When HfCl4 adsorbed on a full inhibitor layer of (3-aminopropyl)triethoxysilane (bound by APTES + H* → SiC7H18NO2* + C2H6O; 1.4 per nm²) on amorphous SiO2 surface with an OH density of 4.1 nm⁻² (at a gas pressure of 10 Pa, in a 1.45 nm² simulation cell) is calculated with transition-state theory on r²SCAN+rVV10 (remark: not checked against measurements; one patch of a glass that a learned potential made; the slab has a lower form; with estimated vibrations), the log10(θ) at adsorption-desorption equilibrium for the intact molecule, 250 °C, reactions ignored is -5.4.